Simulation summary

RuCuAl4, (100) surface slab, roughly 12 Å in thickness, outermost Al sites occupied by In by TM => vacuum work function 4.1 eV